When Ti2Se9 [P-1] is calculated with r2SCAN+rVV10 and r2SCAN, the Fröhlich α (electrons) is 1.78, the electron polaron binding energy is 27 meV, the electron polaron effective mass is 2.0 m0, the Fröhlich polaron coupling constant for holes is 1.45, the polaron binding energy for holes is 23 meV and the hole-polaron mass m_pol is 1.7 m0.
We ran DFT-r2SCAN on RbF·H₂O [Pnma, orthorhombic] and found that its Fröhlich α (electrons) is 4.88, its electron polaron binding energy is 182 meV, its electron polaron effective mass is 1.9 m0, its Fröhlich polaron coupling constant for holes is 25.8 and its mean longitudinal optical phonon energy is 35 meV.